Computed values

Compound, Symmetry, System, Theory, Result
La7BiO12, P3m1, -, HSE06, calculated VBM–CBM gap 4.29 eV
SrPd2As2, I4/mmm, (112) surface, r2SCAN, vacuum work function 3.89 eV
tetragonal NiPb, P4/nmm, -, r2SCAN, ρ_calc 10.61 g/cm³; energy relative to competing phases 78 meV per atom; energy of cohesion 3.66 eV/atom; N(E_F) 0.64 per eV per atom
tetragonal NbMo4B5, I41/a, -, r2SCAN, elastic shear modulus 214 GPa; Young's modulus 523 GPa
orthorhombic Ti5N6, Cmme, -, r2SCAN, area-weighted mean surface energy from the Wulff construction 1.11 J/m²; relative area of the most exposed facet family in the Wulff construction 40 %; flatness of the equilibrium crystal shape 1.31; Wulff shape elongation 1.07; Wulff crystal sphericity 0.80; 5 nm particle formation energy -1.647 eV/atom
triclinic NaGdGe28Se6S24, P-1, -, HSE06, calculated VBM–CBM gap 1.68 eV
Be2BPN4, Pc, -, r2SCAN, bulk modulus 267 GPa
cubic CaTi7N8, Fm-3m, -, r2SCAN, bulk modulus 267 GPa